Calculated properties

* F at the fcc Rh Σ9 (221)[1-10] symmetric tilt GB, replacing the most tightly squeezed rhodium atom, one solute atom for every 0.87 nm²: r2SCAN meta-GGA (remark: this method missed its lab check) solute segregation energy, referenced to a substitutional site in bulk Rh (negative values favour segregation) -0.31 eV